DFT results

formula, symmetry, case, functional, result
Ca3Ag2Sn, P4/mmm, -, HISS, lowest zone-center optical phonon frequency (negative if imaginary) 61.09 cm^-1
CoMo₂, I4/mcm, "-2.25% uniaxial strain along [110], other dimensions held", r2SCAN, average nearest-neighbor distance ⟨d_NN⟩ 2.465 Å; minimum distance from Mo to its nearest neighbors 2.490 Å; maximum distance from Mo to its first-shell neighbors 3.144 Å